DFT results

| formula | symmetry | method | result |
|---|---|---|---|
| La$_{5}$AuAl$_{19}$ | I4mm | r2SCAN | wavelength (dip in reflectance) 520 nm; reflectance (dip in reflectance) 58 % |
| BaAu$_{4}$Ga | C2/m | r2SCAN | nearest neighbours (Au–Ga) 2.51 Å; nearest neighbours (Ba–Au) 3.29 Å |
| Pt2Te | P63/mmc | r2SCAN | absorption of a small sphere in water (400 to 700 nm) 15 μm²/μm³; absorption of a small sphere in water (700 to 1350 nm) 4.1 μm²/μm³ |
| HoPdGa | Pnma | r2SCAN | mean Bader basin volume (Ho) 16.3 Å³; mean Bader basin volume (Pd) 23.3 Å³; mean Bader basin volume (Ga) 17.9 Å³ |